Crystal  Symmetry  Theory  Result
LiPdPtAs  P4/nmm  DFT (r2SCAN)  magnetic moment 0.00 μB per atom
Co3NiB4  Pm  DFT (r2SCAN)  bulk modulus B 313 GPa